Calculated properties

CuAgHgSnS₄ [#82], +2.25% (001) biaxial strain / DFT-r2SCAN / V/N: 23 Å^3/atom
AgRhF₄ [#65] / optB88-vdW / lowest zone-center optical phonon frequency (negative if imaginary): -69.75 cm-1
Sr₂Sc₂O₅ [#12] / DFT-HSE06 / computed electronic band gap: 5.3 eV
In4AlSb3As2 [Imm2], on the lattice of Ga4AlSb3As2 / LAK / computed electronic band gap: 1.3 eV
LiBa₄CuC₂O₁₀ [#121], ε = +1.5% along [100], all other strain components zero / DFT-r2SCAN / strain energy Es: 1.414 meV per atom / σ_uniaxial (tensile > 0): 2.108 GPa
RbN₃ [#166] / DFT-r2SCAN / computed electronic band gap: 4.5 eV
InHgBi2As2 [Pm] / DFT-HSE06 / enthalpy of formation: 0.1 eV atom⁻¹
Na₂AuH₅ [#107] / PET-OMAD-S (machine-learned potential) / lowest zone-center optical phonon frequency (negative if imaginary): 115.4 cm-1
V₂WMo [#225], P = 3 GPa / LAK / V/N: 15 Å^3/atom
RuAl2 [Fm-3m] / DFT (LDA) / enthalpy of formation: -0.3 eV atom⁻¹
Y2Cu3Si [R-3m] / DFT-PBEsol / average DOS within approximately ±0.2 eV of the Fermi level: 0.564 states/eV per atom / Hill shear modulus: 53.39 GPa / Hill Young's modulus EH: 136.9 GPa / c11: 189.7 GPa / c12: 68.18 GPa / c13: 66.27 GPa
Ag₂CuSiS₄ [#82] / DFT-PBEsol / c33: 91.39 GPa / c44: 24.14 GPa / ν_VRH: 0.392 / isotropic aggregate VP: 4.724 km/s / transverse wave speed cT in a polycrystalline solid: 1.994 km/s / Debye temperature from elastic constants: 249.4 K